Computed values

Ti(NMe2)4 adsorbed on bare NiAl(110), associative (non-dissociative) adsorption at 1.08 nm⁻² by vdW-DF2 -> shortest bond from adsorbate N to surface Al 2.01 Å
NO adsorbed on amorphous Al2O3 with 7.2 OH per nm², coverage 0.90 per nm², intact by r2SCAN+rVV10 (remark: one small patch, and a learned potential made the glass; the surface is metastable, as it has a lower form) -> shortest bond from adsorbate N to surface Al 2.27 Å, largest change in N-O bond length on adsorption -0.004 Å
NH adsorbed at the Al-terminated γ-TiAl(110) surface by rev-vdW-DF2 -> shortest bond from adsorbate N to surface Al 2.06 Å, shortest bond from adsorbate N to surface Ti 2.12 Å, N-H bond length within the adsorbate 1.03 Å
CH3CH(CH3)NC(CH3)N adsorbed on Al-terminated θ-CuAl2(001) by rev-vdW-DF2 -> shortest bond from adsorbate N to surface Al 1.89 Å, longest C-C bond length within the adsorbate 1.53 Å, longest C-N bond length within the adsorbate 1.48 Å
NH2 adsorbed on bare AlN(10-10), coverage 1.08 per nm², intact by r2SCAN+rVV10 -> shortest bond from adsorbate N to surface Al 1.99 Å, largest change in N-H bond length on adsorption -0.011 Å